Compound & Space group & Theory & Result & lab value \\
\hline
9R-BaRuO$_3$ & #166 & DFT (r2SCAN) & density 6.89 g/cm³; energy above competing phases -25 meV/atom; cohesive energy 5.41 eV/atom; states at Fermi level 0.19 per eV per atom & - \\
(NO)(CO$_2$)(BF$_4$) & #11 & r2SCAN+rVV10 & density 2.11 g/cm³; energy above competing phases 27 meV/atom; cohesive energy 4.89 eV/atom & - \\
Na5(CN2)2(N3) & I4/mmm & DFT (r2SCAN) & density 2.15 g/cm³; energy above competing phases -3 meV/atom; cohesive energy 4.32 eV/atom & - \\
Y$_3$HfInAlSi$_4$ & #6 & DFT (r2SCAN) & density 5.80 g/cm³; energy above competing phases 92 meV/atom; cohesive energy 5.00 eV/atom; states at Fermi level 0.37 per eV per atom & - \\
ZrNbAl$_6$ & #225 & DFT (r2SCAN) & density 4.40 g/cm³; energy above competing phases 106 meV/atom; cohesive energy 4.61 eV/atom; states at Fermi level 0.49 per eV per atom & - \\
ordered ZnTe$_{0.5}$S$_{0.5}$ & #8 & DFT (r2SCAN) & density 5.08 g/cm³; energy above competing phases 50 meV/atom; cohesive energy 2.77 eV/atom & - \\
Ag2CdSiTe4 & I-42m & r2SCAN+rVV10 & density 5.81 g/cm³; energy above competing phases 13 meV/atom; cohesive energy 2.99 eV/atom & - \\
Sr3GeO & Pnma & r2SCAN+rVV10 & density 4.59 g/cm³; energy above competing phases -22 meV/atom; cohesive energy 4.19 eV/atom & - \\
Li$_7$Mg$_6$Pd$_6$AgSn$_7$ & #146 & r2SCAN+rVV10 & density 6.33 g/cm³; energy above competing phases 3 meV/atom; cohesive energy 3.39 eV/atom; states at Fermi level 0.27 per eV per atom & - \\
Zn2(BF4)As & I-42d & r2SCAN+rVV10 & density 3.56 g/cm³; energy above competing phases 22 meV/atom; cohesive energy 4.10 eV/atom & - \\
La2Ti2O7 & P21 & DFT (PBEsol) & density 5.87 g/cm³; energy above competing phases -26 meV/atom & density 5.6 g/cm³ \\
La2AlO4 & I4/mmm & DFT (r2SCAN) & density 6.86 g/cm³; energy above competing phases 106 meV/atom; cohesive energy 6.65 eV/atom; states at Fermi level 0.27 per eV per atom & - \\